Compound, Space group, System, measured, Functional, Result
orthorhombic Ca2Cu3O5, Cmmm, -, -, PBEsol+DMFT, largest long-lived d-shell local moment in the paramagnetic state 0.342 μB; maximum short-time (τ = 0) d-shell moment 0.906 μB; mass enhancement m*/m 3.134
orthorhombic Sc5Si2Bi, Fmmm, "Sb substituting for Si (Sb_Si), 1 in 8", -, SevenNet-l3i5 (machine-learned potential), ΔE_sub 0.26 eV
orthorhombic YMnSi, Pnma, "neutral Si on the Mn site (Si_Mn), 24-atom cell", -, DFT-r2SCAN, density of states within about 0.4 eV of the Fermi energy 0.563 states/eV per atom; spin polarisation in the vicinity of the Fermi level -6.09 %; total spin moment m_s of the cell 3.216 μB; highest spin magnetic moment among all atomic sites 3.760 μB
(001) NaCl-type plutonium monoantimonide surface, -, 6.1 Å film, -, DFT-PBEsol, net spin moment 2.53 Bohr magnetons per atom
tetragonal Ni4Cu3, I4/mmm, "neutral Ni vacancy (V_Ni) (site 2 of 2), 35-atom cell", -, DFT-r2SCAN, average nearest-neighbor outward relaxation at the defect site -0.026 angstrom; maximum displacement of a host atom from its unrelaxed position 0.050 angstrom
(10-11) rhombohedral RhPt surface, R-3m, 4.7 Å film, -, DFT-r2SCAN, theoretical band gap 0.00 eV
wurtzite ZnO, P63mc, -, band gap = 3.35 eV (hexagonal), DD-r²SCANH, theoretical largest spacing between adjacent energy levels near the Fermi level 2.828 eV; theoretical occupied-unoccupied gap 2.828 eV
tetragonal IrWO4, I4_1md, -, -, DFT-r2SCAN, atomic volume 11.2 Å^3/atom
monoclinic Ga4AlAsSb4, Cm, -, -, HISS, theoretical band gap 1.19 eV
Ca3IrAl3Si2, P-62m, "(10-10) surface, 17.8 Å film", -, rev-vdW-DF2, work function 2.92 eV
MgCd2Zn3Te6, Pmm2, -, -, DFT-PBEsol, theoretical largest spacing between adjacent energy levels near the Fermi level 1.068 eV; theoretical occupied-unoccupied gap 1.068 eV
VIrCoGa, F-43m, "neutral Ga vacancy, 32-atom cell", -, DFT-PBEsol, density of states within about 0.4 eV of the Fermi energy 0.710 states/eV per atom; spin polarisation in the vicinity of the Fermi level 55.93 %; total spin moment m_s of the cell 12.97 μB; highest spin magnetic moment among all atomic sites 1.204 μB